First-principles data

Nb<sub>3</sub>ZrB<sub>8</sub> (space group P6/mmm, hexagonal)
functional: revPBE+SOC
density of states within about 0.4 eV of the Fermi level: 0.312 states/eV per atom

TiSi<sub>2</sub>, (001) slab, about 9 Å thick
functional: PW91
density of states within about 0.2 eV of the Fermi level: 0.808 states/eV per atom

ordered PbSe<sub>0.5</sub>Te<sub>0.5</sub> (space group R-3m, rhombohedral), (11-20) surface, 9.0 Å film
functional: DFT-LDA
remark: doubtful: it includes the strain energy of another functional's geometry
surface energy: 0.41 J/m²

ZnMg<sub>2</sub>Cd<sub>3</sub>Te<sub>6</sub> (space group P31m, trigonal)
functional: DFT (PBEsol)
density: 5.130 g/cm³
mean distance to the nearest neighbour: 2.731 Å
lattice constant a: 7.843 Å
lattice constant c: 7.394 Å
mean distance from Zn to its 4 nearest neighbours: 2.642 Å
mean distance from Mg to its 4 nearest neighbours: 2.801 Å

Hf3Zr2C5 (space group R-3m)
functional: r2SCAN+SOC
density of states within about 0.4 eV of the Fermi level: 0.130 states/eV per atom

InGa3Sb4 (space group P-4m2), neutral In interstitial, 32-atom cell, from the pure elements
functional: MACE-MPA-0 (machine-learned potential)
formation energy: 1.32 eV

Mo<sub>2</sub>WS<sub>6</sub> (space group Cm, monoclinic), atomically thin sheet, 1 layer
functional: optB88-vdW
theoretical band gap: 1.82 eV

MoWNbC<sub>3</sub> (space group P3m1, trigonal), C-site B (next to 3 Mo and 3 Nb), 1 in 12
functional: DFT (PBE)
substitution energy: 0.93 eV

AlGa<sub>2</sub>As<sub>3</sub> (space group P3m1, trigonal), (11-20) surface, 6.1 Å film
functional: DFT (PBE)
surface energy: 0.65 J/m²

Zr<sub>3</sub>Si<sub>2</sub> (space group P4/mbm, tetragonal), (100) surface, 10.7 Å film
functional: DFT (PBE)
density of states within about 0.2 eV of the Fermi level: 1.002 states/eV per atom

hexagonal La<sub>2</sub>O<sub>3</sub>, (0001) surface, 6.2 Å film
functional: SevenNet-0 (machine-learned potential)
surface energy: 0.67 J/m²

Bi4Sb2Se9, sheet
functional: PBE+D3(BJ)
theoretical band gap: 0.70 eV

Sn<sub>2</sub>Au<sub>3</sub>Ag<sub>3</sub> (space group P-6m2, hexagonal), Sn-site Bi (site 2 of 2), 1 in 6
functional: r2SCAN meta-GGA
density of states within about 0.4 eV of the Fermi level: 0.264 states/eV per atom

alpha-Ga<sub>2</sub>O<sub>3</sub>, (0001) surface, 6.7 Å film
functional: rVV10
electron affinity: 4.29 eV
experiment: Ga2O3 (C2/m): electron affinity 4 eV (approximate)

Ga<sub>2</sub>InP<sub>2</sub>As (space group P3m1, trigonal), P-site N (next to 4 Ga), 1 in 8
functional: DFT (PBEsol)
substitution energy: 1.37 eV

Al<sub>2</sub>InP<sub>2</sub>As (space group Imm2, orthorhombic), (100) surface, 4.0 Å film
functional: DFT (PBE)
electron affinity: 3.82 eV